PBEsol gives CaPtP [P2₁3] (remark: without LO-TO splitting) a maximum zone-center phonon frequency (no LO-TO splitting) of 389 cm⁻¹.

PBEsol gives Pt₂Pd [I4/mmm] a DOS within ~0.2 eV of E_F of 1.880 states/eV per atom and a mean magnitude of the group velocity on the Fermi surface of 3.426 10⁵ m/s.